Calculated properties

cyclododecasulfur (S), +2.4% (010) biaxial strain, out-of-plane dimension fixed by HSE12 -> calculated minimum direct band gap 3.769 eV
RaMnTeO6 (P312), at 4 GPa by AK13 -> magnetic moment per atom 0.33 μ_B/atom